Computed values

When the water-induced splitting of the Si–N linkage of Si(NH<sub>2</sub>)<sub>2</sub>F-NHSiH<sub>3</sub> (a molecular model of silicon nitride) in aqueous media (+2 explicit H2O, pure H2O, associative) is calculated with r2SCAN-D4/SMD//B3LYP-D4 (remark: this method missed its lab check), the ΔG of the reactant complex vs. separated reactants (25 °C) is 10.3 kJ/mol, the Gibbs free energy of the first transition state (Si-O bond formation) relative to the separated reactants at 25 °C is 34.8 kJ/mol, the G<sub>rel</sub> of the 1st intermediate (adduct, T = 25 °C, referenced to separated reactants) is 31.6 kJ/mol, the TS2 free energy vs. free reactants (3 H transfers, 25 °C) is 42.5 kJ/mol, the Gibbs free energy of the second intermediate (adduct) relative to the separated reactants at 25 °C is -35.6 kJ/mol and the relative Gibbs energy of intermediate 3 (adduct, 25 °C, separated reactants = 0) is 16.6 kJ/mol.